An O atom (bonded to 1 In, 1 Ga and 1 Zn; 2.48 Å from the defect) at interstitial H (charge -1; as H on metal; nearest metals Zn at 1.6 Å, Zn at 1.7 Å, Zn at 3.0 Å, Ga at 3.1 Å and Zn at 3.2 Å) in amorphous InGaZnO<sub>4</sub> was studied in r²SCAN (remark: not checked against measurements; a learned potential made the glass; usually not the lowest form at this charge; without the cell's charged background, about 0.2 eV higher per unit of positive charge; with the core hole its sign may differ), where its O 1s binding energy shift in the initial-state approximation, relative to the O mean in the pristine film equals -0.88 eV and its O 1s binding energy shift in the initial-state approximation, relative to the same atom without the defect equals -0.15 eV.